DFT results

1. Ag5Cu4 [No. 146], Au_Ag (site 1 of 3), 20% Au-doped: rMS-RPBEl density of states N(E) averaged over approximately EF ± 0.4 eV 0.286 states/eV per atom
2. Ti2Ir2Co2GaAl [P-4m2], neutral Al-on-Ga antisite, 32-atom cell: r²SCAN density of states N(E) averaged over approximately EF ± 0.4 eV 0.295 states/eV per atom, spin polarization around the Fermi energy 95.01 %, net spin magnetization integrated over the cell 8 μB, maximum spin magnetic moment on a single atom 1.249 μB
3. InSn3 [No. 139]: r²SCAN+rVV10+SOC (remark: doubtful) density of states N(E) averaged over approximately EF ± 0.4 eV 0.469 states/eV per atom
4. BaAg3Sn [No. 107]: rMS-RPBEl density of states N(E) averaged over approximately EF ± 0.4 eV 0.415 states/eV per atom